Simulation summary

optB88-vdW gives a slab model of the (100) surface of Sc₃SiN (thickness ≈ 9 Å, indices referred to the ordered cell, In substituted for the outermost Sc) a DOS near EF (about ±0.2 eV) of 0.538 states/eV per atom.